At the r2SCAN+D3(BJ) level, Y6MoO12 in R-3 (-1.5% uniaxial strain along [11-20]) shows a mean high-frequency relative permittivity of 4.458 and a polarization-averaged long-wavelength refractive index of 2.111.

According to DFT (PBEsol), Ra$_{4}$AsP$_{3}$H$_{4}$ in R3m (remark: doubtful) has a mean high-frequency relative permittivity of 7.161 and a polarization-averaged long-wavelength refractive index of 2.676.

According to DFT-LDA, AsTeCl in P63mc (remark: doubtful) has a mean high-frequency relative permittivity of 12.81 and a polarization-averaged long-wavelength refractive index of 3.579.

According to DFT (PBEsol), LuScTi$_{2}$O$_{7}$ in C2 has a mean high-frequency relative permittivity of 4.509 and a polarization-averaged long-wavelength refractive index of 2.123.

At the r2SCAN meta-GGA level, InGaAlBAs$_{4}$ in I-4 (same cell size and shape as InGaAlBP$_{4}$) (remark: doubtful) shows a mean high-frequency relative permittivity of 10.36 and a polarization-averaged long-wavelength refractive index of 3.219.

According to DFT (PBEsol), CsIBr6 in R-3m (remark: doubtful: two programs disagree under PBEsol) has a mean high-frequency relative permittivity of 8.182 and a polarization-averaged long-wavelength refractive index of 2.860.

According to DFT-LDA, BaRaZrSnO$_{6}$ in F-43m has a mean high-frequency relative permittivity of 4.697, a polarization-averaged long-wavelength refractive index of 2.167 and an extraordinary minus ordinary refractive index of 0.000.

At the DFT (PBEsol) level, K$_{2}$NaP in F-43m (remark: doubtful) shows a mean high-frequency relative permittivity of 6.846 and a polarization-averaged long-wavelength refractive index of 2.616.

According to DFT-LDA, Sr$_{2}$GeN$_{2}$F$_{2}$ in P-3m1 has a mean high-frequency relative permittivity of 3.292 and a polarization-averaged long-wavelength refractive index of 1.814.

According to DFT (PBEsol), K$_{5}$AgO$_{2}$Te in P4/mmm has a mean high-frequency relative permittivity of 3.438 and a polarization-averaged long-wavelength refractive index of 1.854.

At the DFT (PBEsol) level, CsZnP in P-6m2 (remark: doubtful) shows a mean high-frequency relative permittivity of 8.497 and a polarization-averaged long-wavelength refractive index of 2.915.

According to DFT (PBEsol), Ga$_{2}$Al$_{2}$PAs$_{3}$ in Cm (remark: doubtful) has a mean high-frequency relative permittivity of 10.83 and a polarization-averaged long-wavelength refractive index of 3.291.

At the r2SCAN meta-GGA level, Sr2Ca2SbBiO in I4mm (+2% uniaxial strain along [001], other dimensions held) (remark: doubtful) shows a mean high-frequency relative permittivity of 7.794 and a polarization-averaged long-wavelength refractive index of 2.792.

According to DFT (PBEsol), In$_{2}$Al$_{5}$As$_{7}$ in I-4m2 (remark: doubtful) has a mean high-frequency relative permittivity of 10.73, a lattice thermal conductivity (κ$_{xx}$ + κ$_{yy}$ + κ$_{zz}$)/3 at 300 K of 16.74 W/(m·K), a phonon thermal conductivity κ$_{ph}$ in the plane normal to c at 300 K of 20.84 W/(m·K), a mean phonon thermal conductivity κ$_{ph}$ at 300 K, excluding phonon-isotope scattering of 16.76 W/(m·K) and a polarization-averaged long-wavelength refractive index of 3.276.

At the r2SCAN meta-GGA level, Cs$_{2}$KRbAu$_{4}$Se$_{4}$ in Imm2 (uniaxial strain ε = +1% along [100]) shows a mean high-frequency relative permittivity of 4.302 and a polarization-averaged long-wavelength refractive index of 2.074.

At the PBEsol+U level, cubic spinel Zn2GeO4 in Fd-3m shows a mean high-frequency relative permittivity of 4.267, a polarization-averaged long-wavelength refractive index of 2.066 and an extraordinary minus ordinary refractive index of 0.000. Experiment gives Zn2GeO4 (hexagonal, R-3) a refractive index of 1.802 (at 589 nm, along c).

According to r2SCAN+D3(BJ)-ATM, K$_{6}$Au$_{2}$Se$_{3}$S in R3 has a mean high-frequency relative permittivity of 3.491, a polarization-averaged long-wavelength refractive index of 1.868 and an extraordinary minus ordinary refractive index of 0.360.

At the r2SCAN+D3(BJ) level, Cu$_{2}$ZnCdV$_{2}$O$_{8}$ in C2/m (remark: doubtful) shows a mean high-frequency relative permittivity of 6.157 and a polarization-averaged long-wavelength refractive index of 2.481.

At the r2SCAN meta-GGA level, CsLiSnS$_{2}$ in C2/m shows a mean high-frequency relative permittivity of 4.732 and a polarization-averaged long-wavelength refractive index of 2.175.

According to DFT (PBEsol), Cs$_{3}$InCl$_{6}$ in R-3 has a mean high-frequency relative permittivity of 2.705, a polarization-averaged long-wavelength refractive index of 1.645 and an extraordinary minus ordinary refractive index of 0.000.

According to DFT (PBEsol), AuInS$_{2}$ in R-3m (remark: doubtful) has a mean high-frequency relative permittivity of 7.839 and a polarization-averaged long-wavelength refractive index of 2.800.

At the r2SCAN+D3(BJ) level, triclinic Sb₂OSeS in P1 (remark: doubtful) shows a mean high-frequency relative permittivity of 9.661 and a polarization-averaged long-wavelength refractive index of 3.108.

According to DFT (PBEsol), Cd$_{4}$Al$_{2}$AsPN$_{8}$ in Pm (remark: doubtful) has a mean high-frequency relative permittivity of 6.170 and a polarization-averaged long-wavelength refractive index of 2.484.

At the DFT (PBEsol) level, Na$_{2}$SrO$_{2}$ in P-3m1 shows a mean high-frequency relative permittivity of 3.433, a polarization-averaged long-wavelength refractive index of 1.853 and an extraordinary minus ordinary refractive index of -0.021.